With r²SCAN, we obtain for MnP3 (Pnma, #62) an electron occupation of the 3d subshell per manganese atom of 5.9, a DOS-weighted average of E − EF over occupied Mn 3d states of -2.36 eV, an electron occupation of the 3p subshell per phosphorus atom of 3.5 and a DOS-weighted average of E − EF over occupied P 3p states of -4.56 eV. Calculations on CrAuBaTe3 (P21/m, #11) with r2SCAN+rVV10 yield an electron occupation of the 5p subshell per barium atom of 6.0, a Ba 5p-band center vs. VBM (occupied states) of -14.07 eV, an electron occupation of the 5d subshell per gold atom of 9.8, an Au 5d-band center vs. VBM (occupied states) of -4.58 eV, an electron occupation of the 3d subshell per chromium atom of 4.8 and a Cr 3d-band center vs. VBM (occupied states) of -2.74 eV. With r²SCAN, we obtain for La2Pd6AuB (C2/m) an electron occupation of the 5d subshell per gold atom of 9.6, a DOS-weighted average of E − EF over occupied Au 5d states of -4.58 eV, an electron occupation of the 2p subshell per boron atom of 2.4 and a DOS-weighted average of E − EF over occupied B 2p states of -4.54 eV. With r²SCAN, we obtain for Ni3Nb2Ge (P63/mmc, #194) an electron occupation of the 4p subshell per germanium atom of 3.2 and a DOS-weighted average of E − EF over occupied Ge 4p states of -4.30 eV.